Computed values

With DFT-HSE06, we obtain for Ti$_4$GeSb$_7$ (space group Pm, monoclinic) a density of states within about 0.4 eV of the Fermi level of 0.288 states/eV per atom.